Calculated properties

* wurtzite AlN (P63mc), Ca on Al's site next to Y on Al's site, charge +1, spin 1, about Cs symmetry, nucleus: N with 4 Al at 1.86 to 1.90 Å, 2.79 Å from the atom with the most spin, mean of 2 alike: r2SCAN on HSE06 geometries (remark: the sign means little, as η is near 1) ¹⁴N quadrupole coupling constant e²qQ/h 0.15 MHz